{"formula": "C9H19BN4O5", "sg": "Cc", "xc": "r2SCAN+rVV10", "conduction-band density-of-states effective mass [m_e]": 1.8, "effective conduction band density of states (300 K) [per cm³]": 6.2e+19, "energy offset of the second conduction band from the first [eV]": 0.00, "mh* [m_e]": 16, "valence band DOS mass [m_e]": 11, "Nv at 300 K [per cm³]": 9e+20}
{"formula": "monoclinic O₄PSrTl", "sg": "P2₁/m, no. 11", "xc": "r2SCAN+rVV10 shifted to the HSE06 gap", "zero-frequency electronic refractive index": 1.78, "ε∞": 3.17, "refractive index at 589 nm": 1.81, "long-wavelength birefringence": 0.032, "optical anisotropy Δn (589 nm)": 0.036, "Abbe number": 36}
{"formula": "Sr2BiNbO6", "sg": "P4mm", "xc": "r2SCAN shifted to the HSE06 gap+SOC", "absorption threshold for vertical transitions at α = 1 μm⁻¹ [eV]": 2.75, "calculated onset energy in excess of the band gap Eg [eV]": 0.17, "absorption threshold for vertical transitions at α = 10 μm⁻¹ [eV]": 2.96, "α_dir(589 nm) [per μm]": 0.00, "η_max of an ideal 0.5 μm thick solar cell (direct transitions only) [%]": 7.2}
{"formula": "YBi2TaO8", "sg": "Cmmm", "xc": "r2SCAN meta-GGA", "DOS(EF) [per eV per atom]": 0.23}
{"formula": "Eu2TeF2", "sg": "I4/mmm", "xc": "r2SCAN meta-GGA", "magnitude of the Eu spin magnetic moment with spin-orbit coupling [Bohr magnetons]": 6.72, "total spin magnetization with SOC [μB per formula unit]": 13.96}
{"formula": "trigonal AtBr₂K₃", "sg": "P-3m1, no. 164", "xc": "r2SCAN+rVV10", "mean Bader charge on potassium atoms [e]": 0.83, "mean Bader charge on astatine atoms [e]": -0.80, "mean Bader charge on bromine atoms [e]": -0.84}
{"formula": "orthorhombic Al₉Ba₃Cu₂", "sg": "Immm, no. 71", "xc": "r2SCAN meta-GGA", "plasma frequency [eV]": 2.79, "RMS Fermi velocity [×10⁵ m/s]": 5.05, "product of electrical resistivity ρ and carrier mean free path λ [×10⁻¹⁶ Ω m²]": 34.4, "min. plasma freq. [eV]": 2.31, "largest principal plasma frequency [eV]": 3.22, "resistivity–mean free path product along the best axis [×10⁻¹⁶ Ω m²]": 27.6}
{"formula": "triclinic C₃₄H₂₂N₄O₈", "sg": "P-1, no. 2", "xc": "r2SCAN+rVV10", "conduction-band density-of-states effective mass [m_e]": 11, "effective conduction band density of states (300 K) [per cm³]": 9.1e+20, "energy offset of the second conduction band from the first [eV]": 0.05, "mh* [m_e]": 17, "valence band DOS mass [m_e]": 9.2, "Nv at 300 K [per cm³]": 7e+20}
{"formula": "tetragonal BiMnO₆Pt", "sg": "P4₂nm, no. 102", "xc": "r2SCAN meta-GGA", "formation enthalpy [eV per atom]": -1.16}
{"formula": "monoclinic Fe₂Pd₂Pt₅", "sg": "C2/m, no. 12", "xc": "r2SCAN meta-GGA", "magnitude of the Fe spin magnetic moment with spin-orbit coupling [Bohr magnetons]": 3.45, "magnitude of the Pd spin magnetic moment with spin-orbit coupling [Bohr magnetons]": 0.30, "magnitude of the Pt spin magnetic moment with spin-orbit coupling [Bohr magnetons]": 0.33, "total spin magnetization with SOC [μB per formula unit]": 8.86}
{"formula": "triclinic Bi₂FeO₈Pd₃", "sg": "P-1, no. 2", "xc": "r2SCAN+U", "main component Vzz of the EFG tensor at Bi [×10²¹ V/m²]": -30.4, "ηQ(Bi)": 0.60, "unsigned quadrupole coupling constant (QCC) of Bi [MHz]": 310, "highest NQR transition frequency for Bi [MHz]": 50.2, "main component Vzz of the EFG tensor at Fe [×10²¹ V/m²]": 4.83, "ηQ(Fe)": 0.65}
{"formula": "triclinic CaHf₇O₁₅", "sg": "P1, no. 1", "xc": "r2SCAN meta-GGA", "E_coh (SOC) [eV per atom]": 7.48}
{"formula": "orthorhombic CsF₆NaTi", "sg": "Pbcm, no. 57", "xc": "r2SCAN meta-GGA", "5p orbital population per Cs atom (occupied states)": 6.0, "centroid of the occupied Cs 5p PDOS (E_VBM = 0) [eV]": -4.03, "3d orbital population per Ti atom (occupied states)": 1.7, "centroid of the occupied Ti 3d PDOS (E_VBM = 0) [eV]": -2.44, "2p orbital population per F atom (occupied states)": 5.6, "centroid of the occupied F 2p PDOS (E_VBM = 0) [eV]": -1.28}
{"formula": "orthorhombic Ir₂Pt₃V₃", "sg": "Immm, no. 71", "xc": "r2SCAN meta-GGA", "remark": "metallic, and in good metals electrons carry most of the heat", "Pugh ratio (K/G)": 1.83, "longitudinal acoustic velocity [km/s]": 5.14, "transverse sound velocity [km/s]": 2.89, "mean sound velocity vm [km/s]": 3.21, "Debye temp. [K]": 394, "amorphous limit of the lattice thermal conductivity [W/m-K]": 1.0}
{"formula": "tetragonal AuO₄P", "sg": "I-4, no. 82", "xc": "r2SCAN meta-GGA", "shortest P–O bond length [Å]": 1.55, "shortest Au–O bond length [Å]": 1.99}
{"formula": "Hf4CoNi", "sg": "I422", "xc": "r2SCAN meta-GGA", "total DOS at the Fermi energy calculated with SOC [per eV per atom]": 0.66, "E_coh (SOC) [eV per atom]": 5.81}
{"formula": "triclinic AlBr₆K", "sg": "P1, no. 1", "xc": "r2SCAN+rVV10", "mh at 7° to [100] [m_e]": 3.8, "hole mass along an axis tilted 25° from [111] [m_e]": 7.9, "hole mass along an axis tilted 14° from [01−1] [m_e]": 12}
{"formula": "monoclinic CdK₂Se₄Zr", "sg": "P2/m, no. 10", "xc": "HSE06 hybrid DFT", "calculated minimum direct band gap [eV]": 1.37, "calculated Eg^SOC [eV]": 1.22}
{"formula": "monoclinic CuRh₃", "sg": "C2/m, no. 12", "xc": "r2SCAN meta-GGA", "plasma frequency [eV]": 5.94, "RMS Fermi velocity [×10⁵ m/s]": 4.53, "product of electrical resistivity ρ and carrier mean free path λ [×10⁻¹⁶ Ω m²]": 7.05, "min. plasma freq. [eV]": 3.38, "largest principal plasma frequency [eV]": 7.14, "resistivity–mean free path product along the best axis [×10⁻¹⁶ Ω m²]": 4.99}
{"formula": "monoclinic C₁₃H₁₁N₇O₃", "sg": "P2/c, no. 13", "xc": "r2SCAN+rVV10", "2p orbital population per N atom (occupied states)": 3.6, "centroid of the occupied N 2p PDOS (E_VBM = 0) [eV]": -4.83}
{"formula": "monoclinic AuGa₂Sr₂", "sg": "C2/m, no. 12", "xc": "r2SCAN meta-GGA", "average volume per atom [A^3/atom]": 27.6}
{"formula": "C16H22Ce2O14P4", "sg": "P-1", "xc": "r2SCAN+rVV10", "2p orbital population per C atom (occupied states)": 2.8, "centroid of the occupied C 2p PDOS (E_VBM = 0) [eV]": -6.53, "3p orbital population per P atom (occupied states)": 1.2, "centroid of the occupied P 3p PDOS (E_VBM = 0) [eV]": -7.89, "2p orbital population per O atom (occupied states)": 4.9, "centroid of the occupied O 2p PDOS (E_VBM = 0) [eV]": -5.85}
{"formula": "tetragonal BaInMgPt₂", "sg": "I-4m2, no. 119", "xc": "r2SCAN meta-GGA", "remark": "metallic, and in good metals electrons carry most of the heat", "electronic thermal conductivity κe at 300 K estimated using the Wiedemann-Franz law [W/m-K]": 43, "Pugh ratio (K/G)": 3.21, "longitudinal acoustic velocity [km/s]": 3.43, "transverse sound velocity [km/s]": 1.61, "mean sound velocity vm [km/s]": 1.81, "Debye temp. [K]": 188, "amorphous limit of the lattice thermal conductivity [W/m-K]": 0.45}
{"formula": "cubic Fe₂SnTa", "sg": "Fm-3m, no. 225", "xc": "r2SCAN meta-GGA", "formation enthalpy [eV per atom]": -0.01}